Ir2PdNi (space group R-3m), (11-20) surface, 4.0 Å film / DFT (PBEsol) / surface energy: 2.80 J/m2